Calculated properties

Crystal	Symmetry	Case	Theory	Valence band maximum below the vacuum level [eV]
(010)-oriented Ga₂In₂PAs₃ surface	Cm	10.3 Å thick film	DFT (PBEsol)	4.97
(112̄0)-oriented In₃PSb₂ surface	P3m1	8.9 Å thick film	DFT (PBE)	4.61